We ran revPBE0 on Cl substituting for Se (site 1 of 4) in YPSe4 (P-1) (1 in 16) and found that its computed widest gap near the Fermi level is 1.974 eV, its computed gap between filled and empty levels is 1.974 eV, its net spin moment of the cell is 1 μB and its largest spin moment on one atom is 0.238 μB.

When a neutral Ca-on-Sb antisite in Ca2MnSbO6 (C2/m) (40-atom cell) is calculated with HSE06 (remark: not the ground state; doubtful), the computed widest gap near the Fermi level is 0.980 eV.

We ran PBEsol on a neutral oxygen-site vacancy (V_{O}) (site 1 of 5) in CrPO5 (Cc, no. 9) (28-atom cell) (remark: doubtful) and found that its computed widest gap near the Fermi level is 0.286 eV.

When In3AlN4 (Pm, no. 6) is calculated with SG4, the computed widest gap near the Fermi level is 0.246 eV and the computed gap between filled and empty levels is 0.246 eV.

We ran PBEsol on RaSnF6 (R-3, no. 148) and found that its computed widest gap near the Fermi level is 5.156 eV and its computed gap between filled and empty levels is 5.156 eV.

When a manganese dopant on a magnesium site (Mn_{Mg}) in chalcopyrite MgGeP2 (1 in 8) is calculated with PBEsol, the computed widest gap near the Fermi level is 0.577 eV and the computed gap between filled and empty levels is 0.577 eV. In the lab, undoped MgGeP2 (sphalerite, F-43m) shows a band gap of 2.0 eV.

We ran HSE06 on a cadmium dopant on a lead site (Cd_{Pb}) in alpha-PbO (1 in 16) and found that its computed widest gap near the Fermi level is 2.163 eV and its computed gap between filled and empty levels is 2.163 eV. As measured, undoped PbO (litharge (α, tetragonal), P4/nmm) has a band gap of 1.9 eV.

When a sulfur dopant on an oxygen site (S_{O}) in AlVO4 (F-43m, no. 216) (1 in 16) is calculated with LDA, the computed widest gap near the Fermi level is 2.282 eV and the computed gap between filled and empty levels is 2.282 eV.